DFT results

With MACE-MPA-0 (machine-learned potential), we obtain for GaSr2SbO6 (space group P4/mmm) (with the lattice vectors of Ba2GaSbO6) a Hill-averaged shear modulus G_H of 65.09 GPa, a Young's modulus E in the Hill approximation of 158.2 GPa, an elastic stiffness coefficient c11 of 200.6 GPa, an elastic stiffness coefficient c12 of 53.96 GPa, an elastic stiffness coefficient c13 of 53.04 GPa and an elastic stiffness coefficient c33 of 130.0 GPa.